DFT-r2SCAN run on a-InGaZnO4 at a low density of 4.75 g/cm³, O atom (bonded to 2 In and 1 Ga; 3.57 Å from the defect) at an O vacancy (charge 0; the missing O was bonded to 3 In; nearest metals In at 1.8 Å, In at 1.9 Å, In at 2.3 Å, Ga at 3.2 Å and Zn at 3.6 Å) (remark: not checked against measurements; a learned potential made the glass; with the core hole its sign may differ) finished: O 1s BE shift (initial state only) vs. mean O BE of the defect-free film = -0.04 eV, defect-induced initial-state shift in the O 1s binding energy of the same atom = -0.12 eV
r2SCAN+rVV10 run on uncovered MgO (100) crystal face, etch step *OH + *OH → *O + H2O(g) (H2O forming from OH and a neighbouring OH; once the site has reacted with 2 HBr), 1.41 nm² surface cell (remark: not checked against measurements; may include halogens' moves to other cations; other bonds change too; the initial surface may have a lower form) finished: reaction energy (to the separated products, at the best site found) = 1.90 eV
PBEsol on r2SCAN+rVV10 geometries run on free-standing (001) slab of tetragonal (P42/nmc) Hf0.5Zr0.5O2 with 8 cation layers, indices based on a 3.6 × 3.6 × 5.2 Å unit cell, alternating Hf/Zr layers, 2 substitution(s) of 2 F for one O per 26 Å² on each side (remark: not checked against measurements) finished: bulk energy of the parent phase with respect to monoclinic P21/c bulk = 106.7 meV per cation
RPBE + transition-state theory with r2SCAN vibrations run on RhSi in Pnma, 0.2 at.% excess Rh (remark: the same calculation in r2SCAN missed its lab check on diffusion in compounds; a lower path may exist) finished: Ea(Si, ∥ c, 300 °C) for net transport, non-tracer = 1.37 eV, base-10 logarithm of the net-transport diffusion coefficient of silicon along [001], as distinct from its tracer value, in cm²/s at 100 °C = -24.0, base-10 logarithm of the net-transport diffusion coefficient of silicon along [001], as distinct from its tracer value, in cm²/s at 300 °C = -17.5, base-10 logarithm of the net-transport diffusion coefficient of silicon along [001], as distinct from its tracer value, in cm²/s at 400 °C = -15.7
transition-state theory on optB88-vdW//r2SCAN+rVV10 run on Si0.5Ge0.5(100)-(2×1), with one H on each dimer atom, reaction Si-H* + GeH4 → Si-GeH3* + H2, 1.22 nm² cell, gas at 10 Pa (remark: r2SCAN+rVV10 missed its lab check on sticking probabilities; one random arrangement of the alloy; other bonds change too; with estimated vibrations) finished: lg(k/s⁻¹) for the reaction starting from the adsorbed state, 250 °C = -7.7
DFT-r2SCAN run on Al/Ge co-doped o-HfO2 (nonpolar Pbcn, 12.5 cation% Al, 6.25 cation% Ge, 3.12% of O sites vacant for charge compensation), relaxed lattice parameters and positions (zero stress), one Hf26Al4Ge2O62 SQS, no configurational averaging (remark: not checked against measurements; the polar phase is strongly distorted) finished: relative energy with respect to the ferroelectric Pca2_1 phase = -26.2 meV per formula unit
rev-vdW-DF2 run on reaction MoCp(CO)3* → Mo(CO)3* + (Cp)* on Mo(110) (remark: DFT didn't follow the whole path) finished: Mo-C bond length in the transition state (breaking bond) = 2.45 Å, imaginary frequency of the transition state (magnitude, rigid slab) = 65 cm^-1, q_Bader(ads) at the TS = -3.13 e, zero-point vibrational energy correction to the forward reaction barrier = -0.12 eV
ωB97M-V/SMD//B3LYP-D4 run on third transition state in the aqueous cleavage of the Ge-Ge bond of GeHF2-GeH3 (a cluster model of germanium) by HF, 3 further explicit waters, etchant at 1 mol/L, associative path; at this point: H transfer finished: IAO charge on the central Ge atom = 1.71 e, IAO charge on the leaving Ge = -0.24 e
HSE06 on r2SCAN geometries run on amorphous InGaZnO_x (In/Ga/Zn molar ratio 10/1/1), O atom (bonded to 4 In at 2.21 to 2.23 Å), pristine structure from quench run 4 (remark: such values missed their lab check; a learned potential made the glass) finished: ¹⁷O NMR quadrupolar coupling parameter C_Q = 2.69 MHz
r2SCAN+rVV10 run on TiN(111) with 1 ML O on the next N sites, H on 1/3 of the O, and adsorbed NH3, molecular adsorption, coverage 1.08 nm⁻² (remark: an idealized termination) finished: deformation energy of the substrate = 0.20 eV, adsorbate distortion energy = 0.01 eV, interaction energy of the deformed adsorbate and surface = -0.92 eV, nonlocal correlation contribution to the adsorption energy (dispersion) = -0.13 eV, adsorption-induced change in zero-point energy = 0.10 eV, ω_max of the adsorbate (harmonic) = 3609 cm^-1
ωB97M-V//ωB97X-D3(BJ) run on gaseous SiFClBr, name: bromochlorofluorosilyl radical (remark: not checked against measurements) finished: ionisation energy (vertical) = 9.21 eV, vertical EA = 1.99 eV, adiabatic EA = 3.01 eV, anion vertical electron detachment energy (VEDE) = 3.76 eV
ωB97M-V//ωB97X-D3(BJ) run on product complex of the gas-phase reaction Hf(CH3O)3Cp + Si(OH)(NH2)3 → Hf(OSi(NH2)3)(CH3O)2Cp + CH3OH, singlet; second reactant: a molecular model of a silanol on nitride; surface modeled: silicon nitride (remark: not checked against measurements) finished: relative enthalpy at 298 K (vs. separated reactants) = -81.6 kJ mol⁻¹